Computed values

Q: What does HSE06 give for an atomically thin sheet of InTaS2Se2 in Pm, no. 6 (2L) (remark: doubtful)?
A: The electron affinity is 5.41 eV.

Q: What does PBEsol give for the (110) surface of β-caesium chloride (9.7-Å-thick slab)?
A: The electron affinity is 1.20 eV.

Task: estimate the PBEsol+D3(BJ) result for the (11-20) surface of ordered Cd0.5Zn0.5O in P3m1, no. 156 (3.4-Å-thick slab).
Answer: electron affinity 4.45 eV

Q: What does RPBE give for the (11-20) surface of lithium gallium ditelluride in R3m, no. 160 (8.7-Å-thick slab)?
A: The electron affinity is 3.87 eV.

Task: estimate the LDA result for the (11-20) surface of In2CS in R3m (5.7 Å film).
Answer: electron affinity 4.57 eV

Q: What does PBE give for the (11-20) surface of In4GaAs4Sb in R3m (4.3 Å film)?
A: The electron affinity is 3.62 eV.

Task: estimate the LDA result for the (010) surface of LiGaS2 in Pna21 (7.9 Å film).
Answer: electron affinity 3.76 eV

In experiments on Nb2O5 (phase not stated), the electron affinity is 4.33 eV.
Task: estimate the HSE06@PBE result for the (110) surface of R-diniobium pentoxide (11.0-Å-thick slab).
Answer: electron affinity 3.56 eV

Task: estimate the HSE06@PBE result for a sheet of ZrNCl.
Answer: electron affinity 4.15 eV

Q: What does r²SCAN give for the (001) surface of α-cristobalite GeO2 in P41212 (10.8 Å film)?
A: The electron affinity is 5.52 eV.

Q: What does PBE+D3(BJ) give for an atomically thin sheet of diindium pentatelluride in Cmc2_1, no. 36 (1 ML)?
A: The electron affinity is 3.89 eV.

Task: estimate the HSE06@PBE result for the (010) surface of AlBN2 in Cm, no. 8 (4.0-Å-thick slab).
Answer: electron affinity 3.24 eV